Simulation summary

amorphous GaZnO_x with Ga/Zn = 1/5 (atomic ratio) / r2SCAN (remark: a learned potential made the glass) / mean gallium–oxygen bond length 1.863 angstrom / mean zinc–oxygen bond length 1.998 angstrom / mean CN(Ga) 4.08 / mean CN(Zn) 4.05 / mean CN(O) 3.75
solid Ga2(C5H9O2)2(Et)4 (C5H9O2 has SMILES [O-]CC1CCCO1), molecular solid, space group: P21/c, formula units per primitive cell: 4, packing: hypothetical, from the Al analog / rev-vdW-DF2 / mean distance between bonded gallium and oxygen atoms 2.190 angstrom / mean distance between bonded gallium and carbon atoms 1.985 angstrom / min. intermol. C-H dist. 2.74 angstrom / shortest H···H contact between neighboring molecules 2.19 angstrom / shortest C···C contact between neighboring molecules 3.50 angstrom
solid Ga2(OSiMe3)2H4, molecular crystal, space group C2/c, 2 formula units per primitive cell, hypothetical packing copied from the Al analogue / rev-vdW-DF2 / mean distance between bonded gallium and oxygen atoms 1.970 angstrom / min. intermol. Si-H dist. 3.17 angstrom / shortest H···H contact between neighboring molecules 2.21 angstrom / min. intermol. C-H dist. 2.92 angstrom / shortest Ga···Ga contact between neighboring molecules 3.47 angstrom
solid Ga(C5H6ClO2)3 (C5H6ClO2 has SMILES CC(=O)C(Cl)=C(C)[O-]), molecular solid, space group: C2/c, formula units per primitive cell: 2, packing: hypothetical, from the Al analog / rev-vdW-DF2 / mean distance between bonded gallium and oxygen atoms 1.973 angstrom / shortest H···H contact between neighboring molecules 2.11 angstrom / min. intermol. C-H dist. 2.77 angstrom / shortest C···C contact between neighboring molecules 3.45 angstrom / min. intermol. Ga-C dist. 4.39 angstrom